{"formula": "hexagonal IrRhZn₄Si₂(11-20)", "sg": "P-6m2", "case": "10.1 Å film", "xc": "hybrid DFT (HSE06)", "remark": "doubtful: the cell's symmetry or starting geometry may have kept it from a lower structure", "work function [eV]": 4.8}
{"formula": "tetragonal YRuZn₂", "sg": "I4/mmm", "case": "mercury substitutional on zinc, 1 in 16", "xc": "hybrid DFT (HSE06)", "density of states within about 0.4 eV of the Fermi level [states/eV per atom]": 0.271}
{"formula": "tetragonal Rb₂CaH₄", "sg": "I4/mmm", "xc": "evGW0@r2SCAN", "calculated band gap [eV]": 6.5}
{"formula": "tetragonal Hf₂Au₂In", "sg": "P4₂/mnm", "xc": "DFT (r2SCAN)", "elastic constant C33 [GPa]": 237.0, "elastic constant C44 [GPa]": 71.99, "Poisson's ratio (Hill average)": 0.311, "longitudinal speed of sound in a polycrystal [km/s]": 3.985, "transverse speed of sound in a polycrystal [km/s]": 2.088, "elastic Debye temperature [K]": 256.7}